crystal & symmetry & case & method & result \\
\hline
HfZrCN & R3m, No. 160 & (11$\bar{2}$0) facet, film 4.9 angstroms in thickness & DFT-PBE & D(E) averaged from about 0.2 eV below to about 0.2 eV above E$_{F}$ 0.414 states/eV per atom \\
L10 NiPt & P4/mmm, No. 123 & (101) facet, film 4.3 angstroms in thickness & DFT-PBE & D(E) averaged from about 0.2 eV below to about 0.2 eV above E$_{F}$ 1.794 states/eV per atom; spin polarization near the Fermi level -60.34 %; highest spin magnetic moment among all atomic sites 0.832 Bohr magnetons \\